Computed values

DD-PBE0 on HSE06 geometries predicts that a complex of a Ca substitutional on Ga and a Mn substitutional on Ga in wurtzite GaN (charge -1, spin 2, about Cs symmetry, nucleus: Ga with 4 N at 1.94 to 1.95 Å, 3.14 Å from the atom with the most spin, mean of 2 alike) (remark: the isotropic part lacks core polarization) has a Fermi contact term for ⁶⁹Ga of 14.4 MHz and a ⁶⁹Ga anisotropic hyperfine parameter b (A∥ = a + 2b) of 0.88 MHz.